Compound; Theory; Remark; Result
Nb₄O₅ (201) [P4₂/nmc]/Th₃N₄ (0001) [R3̄m] Schottky contact; r2SCAN+rVV10 with HSE06 band edges; this method failed a lab check: a barrier's change between two metals on one substrate; "electron barrier 0.61 eV; hole barrier 1.63 eV"
Tl (0001) on top of ilmenite-structured MgTiO₃ (101̄4); r2SCAN+rVV10 with HSE06 band edges; -; electron barrier 0.85 eV
CdSe (0001̄)–IrSn₂ interface; r2SCAN with HSE06 band edges; this method failed its lab check; "electron barrier 0.15 eV; hole barrier 1.27 eV"
Li on GaP(110); r2SCAN with HSE06 band edges; "this method failed a lab check: a barrier's change between two contacts on one III–V crystal; this method failed a lab check: a barrier's change between two nitrides or other such compounds on Si or Ge"; "electron barrier 0.24 eV; hole barrier 1.99 eV"
AlN (0001)–YSb interface; r2SCAN with HSE06 band edges; this method failed its lab check; "electron barrier 2.43 eV; hole barrier 3.18 eV"
ZnSe (001)–Hf₅Ge₃ interface; r2SCAN with HSE06 band edges; this method failed its lab check; "electron barrier 0.84 eV; hole barrier 1.45 eV"
HfSe₂ monolayer contacted by Ir (111); r2SCAN+rVV10 with HSE06 band edges; "the sheet didn't stay whole; this method failed a lab check: a barrier's change between two contacts, against spectra"; "electron barrier 0.552 eV; hole barrier 0.584 eV"
Ta (110) on top of thortveitite-structured Y₂Si₂O₇ (110); r2SCAN+rVV10 with HSE06 band edges; -; electron barrier 1.74 eV
VH2 on 6H-SiC(000-1); r2SCAN with HSE06 band edges; this method failed its lab check; "electron barrier 0.93 eV; hole barrier 1.98 eV"
Co (0001) [P6₃/mmc]/WS₂ (0001) [P6₃/mmc] Schottky contact; r2SCAN+rVV10 with HSE06 band edges; this method failed a lab check: a barrier's change between two metals on one substrate; "electron barrier 0.65 eV; hole barrier 0.86 eV"
amorphous Lu2O3 on In2AsP; r2SCAN with hybrid band edges; "a learned potential made the glass; this method failed its lab check"; "electron barrier 2.565 eV; hole barrier 2.186 eV"
Fm-3m Al(100) on P-421m AgYTe2(001); r2SCAN+rVV10 with HSE06 band edges; this method failed a lab check: a barrier's change between two metals on one substrate; "electron barrier 0.49 eV; hole barrier 0.95 eV"
CdTe (001)–V₃Sn interface; r2SCAN with HSE06 band edges; this method failed its lab check; "electron barrier -0.04 eV; hole barrier 1.28 eV"
MoO₂ (100) [P4₂/mnm]/ZnIn₂Se₄ (100) [I4̄] Schottky contact; r2SCAN+rVV10 with HSE06 band edges; this method failed a lab check: a barrier's change between two metals on one substrate; "electron barrier 0.85 eV; hole barrier 0.96 eV"
amorphous Si0.9Ho0.1O1.95 on GaN; r2SCAN with hybrid band edges; "a learned potential made the glass; this method failed a lab check: barrier for electrons; 4f levels left out"; electron barrier 3.545 eV
LaGe on Cd2SeTe(110); r2SCAN with HSE06 band edges; this method failed its lab check; "electron barrier -0.19 eV; hole barrier 1.28 eV"